DFT results

DFT-PBEsol predicts that tetragonal Pt3PdNi4 (P4mm, tetragonal) has an elastic constant C44 of 133.2 GPa, a Poisson's ratio (Hill average) of 0.324, a longitudinal speed of sound in a polycrystal of 4.960 km/s, a transverse speed of sound in a polycrystal of 2.533 km/s and an elastic Debye temperature of 361.5 K. DFT-r2SCAN gives cubic NbRu2Li (Fm-3m, cubic) (on the lattice of NbRu2Zn) an elastic constant C44 of 55.18 GPa, a Poisson's ratio (Hill average) of 0.342, a longitudinal speed of sound in a polycrystal of 5.349 km/s, a transverse speed of sound in a polycrystal of 2.623 km/s and an elastic Debye temperature of 359.3 K.